Simulation summary

GGA-PBEsol gives wurtzite AlN with Sc on 33.3% of the cation sites ((0001) film at +3% biaxial strain, one quasi-random Al32Sc16N48 cell, single domain) (remark: not checked against measurements; functionals disagree widely) a piezoelectric charge constant d33,f of a clamped film, perpendicular to the film plane of 38.61 pm/V.
optB88-vdW//rev-vdW-DF2 gives adsorbed CH3C(O)CC(CH3)O on Al/Rh-terminated RhAl(110) (remark: the same calculation in rev-vdW-DF2 missed its lab check) a formation energy w.r.t. CH4(g) + H2O(g) + H2(g) of 4.14 eV.
r²SCAN gives Pca21-phase HfO2 doped with 3.12% Al and 3.12% Gd (cation-site basis) and containing 1.56% compensating O vacancies (O-site basis) (stress-free, one quasi-random Hf30AlGdO63 cell) an average clamped static dielectric constant of 21.9, a static dielectric tensor component ε11 at fixed strain, with 1 along the long axis a of 18.8, an ε22^S (static) of 23.7 and an ε33^S (static, polar axis c) of 23.1.
HSE06-D3(BJ)//r²SCAN+rVV10 gives the etch step *HfF2 + *O + HF(g) + H2O(g) → *HfF2-F + *O-H + H2O(g) (HF splitting its H-F bond over HfF2 and O, with H2O as the proton's relay) on fluorinated monoclinic HfO2(001), with 7.6 bridging F per nm² (1.06 nm² cell) (remark: not checked against measurements; the surface is metastable, as it has a lower form) a combined adsorption energy of the two reactant molecules before reaction (negative = exothermic) of -1.96 eV, a ΔE_rxn (separated reactants → separated products) of -1.54 eV, a reaction energy from the separated reactants to the adsorbed products, before desorption of -2.17 eV and a desorption energy of the gaseous reaction product of 0.64 eV.
r²SCAN predicts that an O atom (bonded to 2 In, 1 Ga and 1 Zn; 2.36 Å from the defect) at an O vacancy (charge 0; the missing O was bonded to 1 In, 1 Ga and 2 Zn; nearest metals Ga at 1.5 Å, Zn at 1.5 Å, In at 2.2 Å, Zn at 2.5 Å and Zn at 3.6 Å) in amorphous InGaZnO4 cooled from the melt at 3 K/ps (remark: such values missed their lab check; a learned potential made the glass) has a ¹⁷O NMR quadrupolar coupling parameter C_Q of -1.30 MHz and an asymmetry parameter η of the electric field gradient tensor of 0.81.
DFT-LDA gives calcium- and tin-codoped wurtzite GaN, with 8.33% and 8.33% of cation sites occupied, respectively (stress-free, one quasi-random Ga40Ca4Sn4N48 cell) (remark: not checked against measurements) a unit-cell edge length a of 3.226 Å and a unit-cell parameter c of 5.220 Å.
transition-state theory on HSE06-D3(BJ)//r²SCAN+rVV10 predicts that the reaction butanal → butanal* (bound by its C and its O) on native oxide of molybdenum, modeled as amorphous MoO3 with 4.1 OH per nm² (1.46 nm² cell, gas at 10 Pa) (remark: r2SCAN+rVV10 missed its lab check on sticking probabilities; a lower path may exist; one patch of a glass that a learned potential made; the product can fall back, so it assumes a further step that takes 1 s; with estimated vibrations) has a lg(r_net / s⁻¹) per site, competing pathways excluded, T = 150 °C of -7.8, a lg(r_net / s⁻¹) per site, competing pathways excluded, T = 250 °C of -9.1, a lg(r_net / s⁻¹) per site, competing pathways excluded, T = 350 °C of -10.0 and a lg(r_net / s⁻¹) per site, competing pathways excluded, T = 450 °C of -10.6.
scalar-relativistic r²SCAN gives a free pair of neutral iron and cobalt atoms (lowest electronic state found, classical scattering by the repulsive part of the potential, by centre-of-mass energy) (remark: not checked against measurements) a momentum transfer cross-section σmt at a collision energy of 100 eV of 2.96 Å², a momentum transfer cross-section σmt at a collision energy of 300 eV of 1.88 Å², a momentum transfer cross-section σmt at a collision energy of 1000 eV of 1.03 Å² and a momentum transfer cross-section σmt at a collision energy of 3000 eV of 0.550 Å².
HSE06-D3(BJ)//r²SCAN+rVV10 predicts that the reaction C2H2(g) → C2H2* (addition to dangling bonds; one C atom bonds to each site) at an atom of a step's edge and a top atom bonded to it (bare Si and bare C) on 4H-SiC(000-1) with bilayer-height steps and H termination away from the reaction site (2.62 nm² cell) (remark: not checked against measurements) has an energy of adsorption before reaction, with negative values for bound states of -0.46 eV and an E_rxn (product vs. separated reactants) of -3.02 eV.
RPBE-D3//r²SCAN+rVV10 gives HBr on amorphous Si2N2O with 1.7 NH2/nm², 3.4 OH/nm² and 3.4 NH/nm² (coverage 0.85 per nm², reacted: split into Br (unbound) and H (on N), 1 Br-H bond opened) (remark: not checked against measurements; one small patch, and a learned potential made the glass; the surface is metastable, as it has a lower form; other products may be lower) a reactive chemisorption energy, gas-phase reference (negative = exothermic) of -1.14 eV.
transition-state theory on r²SCAN+rVV10 (no better than guessing on published processes) predicts that the initial uptake of tetraisopropoxohafnium after the inhibitor (dimethylamino)trimethylsilane (100 Pa; a full layer wherever it stays) on bare W(110) versus amorphous Si3N4 with 4.3 NH2 and 4.3 NH per nm² (precursor at 10 Pa) (remark: this method missed its lab check on sticking probabilities; first steps on ideal surfaces, not a film's selectivity; one patch of a glass that a learned potential made; the slab has a lower form; this approach missed its lab check on selectivity; uptake on W(110) may be too high) has a base-10 logarithm of the uptake rate on W(110) relative to Si3N4 at 150 °C of -14.2, a base-10 logarithm of the uptake rate on W(110) relative to Si3N4 at 250 °C of -13.5 and a base-10 logarithm of the uptake rate on W(110) relative to Si3N4 at 350 °C of -12.4.
RPBE predicts that a Pt-vacancy complex (Pt(Ir)–V(Ir)) in iridium (Ir) (in the lowest form on its migration path) (remark: the same calculation in PBEsol missed its lab check) has a relaxation volume ΔV_rel of -4.3 Å^3.